DFT results

Formula  Space group  System  Method  Remark  Result
W<sub>2</sub>IrPt  Pmm2, orthorhombic  -  PET-MAD-S 1.6 (machine-learned potential)  without LO-TO splitting  highest phonon wavenumber at q = 0 (without LO–TO splitting) 178 1/cm
BeY<sub>3</sub>PS<sub>4</sub>  P-43m, cubic  -4.5% biaxial strain in (001), no Poisson relaxation  DFT (PBE)  -  average distance from each atom to its closest neighbor 2.308 angstrom; shortest center-to-vertex distance in the S coordination polyhedron 1.996 angstrom; maximum distance from S to its first-shell neighbors 1.996 angstrom
TaCoMo  P3m1, trigonal  -  DFT (PBE)  -  computed band-gap energy 0.00 eV
anti-Ruddlesden–Popper Ba4As2O  I4/mmm  +2.4% biaxial strain in the (100) plane  GLLB-SC  -  harmonic average of the effective mass of holes over crystal directions 0.432 m0
TiN  -  -  DFT (PBE)  -  DOS within ~0.2 eV of E<sub>F</sub> 0.421 states/eV per atom; average v<sub>F</sub> 7.083 10⁵ m/s
Sn<sub>6</sub>O  P-31m, trigonal  2 GPa  DFT (PBEsol)  -  ΔV/V<sub>0</sub> -3.038 %
InGa<sub>2</sub>As<sub>3</sub>  I-4m2, tetragonal  biaxially strained by -1.2% in the (001) plane  PBE+D3(BJ)  -  lowest zone-center optical phonon frequency (negative if imaginary) 51.70 1/cm
Cu3AsP2Cl2  Fmm2  at 6 GPa  DFT (PBE)  -  DOS within ~0.2 eV of E<sub>F</sub> 0.284 states/eV per atom